Ba₃As₂P (space group #189), neutral Hᵢ defect, 36-atom supercell; HSE06 hybrid DFT; calculated widest band gap in the vicinity of the Fermi level 0.858 eV; calculated ε(lowest unoccupied) − ε(highest occupied) 0.000 eV
Ba2TiSnO6 (space group Fm-3m), neutral H interstitial, 40-atom cell; HISS; calculated widest band gap in the vicinity of the Fermi level 2.877 eV; calculated ε(lowest unoccupied) − ε(highest occupied) 2.189 eV; total spin moment m_s of the cell 1 Bohr magnetons; maximum site-projected spin moment 0.737 Bohr magnetons
Cd3Zn5S5Se3 (space group P1), neutral S-on-Se antisite (next to 3 Cd and 1 Zn), 32-atom cell; HSE12s; calculated widest band gap in the vicinity of the Fermi level 2.407 eV; calculated ε(lowest unoccupied) − ε(highest occupied) 2.407 eV
CaSn3Se4 (space group Cmmm), neutral Sn vacancy (site 2 of 2), 32-atom cell; rev-vdW-DF2; calculated widest band gap in the vicinity of the Fermi level 0.215 eV; calculated ε(lowest unoccupied) − ε(highest occupied) 0.000 eV
InGa₃As₂Sb₂ (space group #35), neutral As_Sb defect, 32-atom supercell; HSE06 hybrid DFT; calculated widest band gap in the vicinity of the Fermi level 0.278 eV; calculated ε(lowest unoccupied) − ε(highest occupied) 0.278 eV
monoclinic InVO4 (space group C2/m), Nb substituting for In (site 2 of 2), 1 in 4; vdW-DF2; calculated widest band gap in the vicinity of the Fermi level 2.347 eV; calculated ε(lowest unoccupied) − ε(highest occupied) 0.103 eV
Hg2Zn4SeTe5 (space group P3m1), Sb substituting for Zn (site 1 of 4), 1 in 12; r2SCAN meta-GGA (remark: doubtful); calculated widest band gap in the vicinity of the Fermi level 0.251 eV
beta-BaV₂P₄O₁₄; HSE06 hybrid DFT (remark: doubtful); calculated widest band gap in the vicinity of the Fermi level 3.224 eV